DFT results

Sr6Ru2MnO12 in C2/m; r2SCAN meta-GGA; magnetic moment: 0.43 μ_B/atom
MgV2O4 in I41/amd, +0.5% biaxial strain in the (001) plane; DFT (PBEsol); magnetic moment: 0.00 μ_B/atom
La₂MoN₂O₂ in P6̄m2; DFT (PBEsol); magnetic moment: 0.15 μ_B/atom
LaMnO3 in Pnma, -1.6% biaxial strain in the (001) plane; r2SCAN meta-GGA; magnetic moment: 0.80 μ_B/atom